indium gallium nitride InGa2N3 in #8, Pb_In center (site 1 of 2), 1 in 4 / PBE+D3(BJ) (remark: doubtful: it includes the strain energy of another functional's geometry) / substitutional energy: 2.31 eV
wurtzite gallium(III) nitride in #186, W_Ga center, under +0.75% of biaxial strain in the (0001) plane, 1 in 18 / r2SCAN meta-GGA (remark: doubtful: it includes the strain energy of another functional's geometry) / substitutional energy: 4.34 eV
ordered Hf0.5Zr0.5SiO4 in #119, Ti_Si center (site 1 of 2), 1 in 6 / LAK (remark: doubtful: it includes the strain energy of another functional's geometry) / substitutional energy: 0.15 eV
ordered Ga0.75Al0.25P0.25As0.75 in #1, Si_Al center, 1 in 4 / PET-OMat-S (machine-learned potential) / substitutional energy: 1.14 eV
GaB2AsSb2 in #156, Si_B center (next to 3 As and 1 Sb), 1 in 8 / DFT (PBE) / substitutional energy: -0.42 eV
TaW2Mo2C5 in P3m1, Nb substituting for W (site 1 of 2), 1 in 8 / optB86b-vdW (remark: doubtful: it includes the strain energy of another functional's geometry) / substitutional energy: 0.31 eV
SnSi2Ge3 in #156, Bi_Sn center, 1 in 4 / r2SCAN meta-GGA (remark: doubtful: it includes the strain energy of another functional's geometry) / substitutional energy: 1.11 eV
cubic Ag2O in Pn-3m, F substituting for O, 1 in 8 / SevenNet-l3i5 (machine-learned potential) / substitutional energy: -0.36 eV